crystal; symmetry; system; functional; remark; result
BaSe3; P-421m, #113; antimony at the selenium position (Sb_Se), crystallographic site 2c, frac. coords. [0, 0.5, 0.17]; HSE06; -; "transition level above valence band (+1/0) 0.51 eV; transition level below conduction band (+1/0) 1.40 eV; transition level above valence band (0/-1) 0.95 eV; transition level below conduction band (0/-1) 0.96 eV"
Zr3RuO; Cmcm, #63; dilute Rh impurity; r2SCAN; "it replaces Ru; with a chemical potential of -1.31 eV for the replaced atom"; heat of solution from its element -1.86 eV
ZrO2; P42/nmc, #137; nickel at the zirconium position (Ni_Zr), under the most favorable growth conditions for the defect; r2SCAN with HSE06 band edges; further charges may be stable; "formation energy with Fermi level at valence band top (charge -3) 11.65 eV; formation energy with Fermi level at valence band top (charge -4) 16.85 eV"
AgGaGeS4; I-4, #82; fluorine at the sulfur position (F_S); r2SCAN with HSE06 band edges; -; "transition level above valence band (+1/-1) 1.56 eV; transition level below conduction band (+1/-1) 1.51 eV"